Computed values

PBEsol + transition-state theory with r2SCAN vibrations gives HfSi (Pnma) (stoichiometric crystal) (remark: the same calculation in r2SCAN missed its lab check on diffusion in compounds; a lower path may exist) an activation energy for net-transport (non-tracer) diffusion of Hf along the c axis at 300 °C of 6.17 eV, a log10 D_Hf (cm²/s) at 100 °C, ∥ c, net transport, not tracer of -83.3, a log10 D_Hf (cm²/s) at 300 °C, ∥ c, net transport, not tracer of -54.2 and a log10 D_Hf (cm²/s) at 400 °C, ∥ c, net transport, not tracer of -46.2.